According to HSE, Mg2TeI2 (R-3m, rhombohedral) has a calculated band gap of 2.32 eV.
According to r²SCAN, CoNi7Si8 (P-1, triclinic) has a shear modulus of 92 GPa and a Young's modulus (Y) of 238 GPa.
According to r2SCAN+rVV10, MgCd2Te3 (I-4m2, tetragonal) has a calculated Eg (direct) of 1.72 eV.
At the r²SCAN level, CsV4S8 (C2) shows a maximum magnetic moment on an individual atom of 1.33 μB and a μ0M of 0.00 T.
According to HSE, BaPbSi2O6 (Cmcm, orthorhombic) has a calculated Eg (direct) of 5.64 eV.
At the r2SCAN+rVV10 level, the (111) surface plane of scrutinyite (lead dioxide) shows a surface energy per unit area of 1.10 J/m^2.
According to r²SCAN, hollandite-type KAlTi3O8(20-1) (Cm, monoclinic) has a surface energy per unit area of 0.63 J/m^2.
At the r²SCAN level, Mg2Al2S5 (P-3m1, trigonal) shows a mean atomic volume of 20.2 Å³/atom.
According to r²SCAN, Ba2SrWO6(010) (C2/m, monoclinic) has an Ead (intact H2, r2SCAN) of -0.16 eV.
At the HSE level, Nb3Sb2Te5 (I-43m) shows a calculated band gap of 1.26 eV.
According to HSE, Na2O (sodium oxide) (Fm-3m, cubic) has a calculated Eg (direct) of 3.50 eV.
At the r2SCAN+rVV10 level, La5AgSe8 (I-4, tetragonal) shows a crystallographic density Dx of 6.46 g/cm^3, an energy above the convex hull of competing phases of 17 meV per atom and a cohesive energy per atom of 5.37 eV per atom.